First-principles data

1. cubic MoO2 (space group Fm-3m), (111) surface, 8.5 Å thick film: HISS (remark: doubtful: it includes the strain energy of another functional's geometry) γ_surf 1.32 J/m^2
2. monoclinic ordered SrS0.25Se0.75 (space group P2/c), (010) surface, 8.7 Å thick film: HSE06 ionization potential 4.76 eV
3. tetragonal WCr4 (space group I4/m), (110) surface, 9.2 Å thick film: HSE06 computed bandgap 0.00 eV
4. zinc-blende InSb (space group F-43m), Sc substituting for In, 1 in 16: HSE06 (remark: doubtful: it includes the strain energy of another functional's geometry) ΔE_sub -0.59 eV